First-principles data

crystal & symmetry & theory & bulk modulus [GPa] \\
\hline
YbAg & Pm-3m & r2SCAN & 53 \\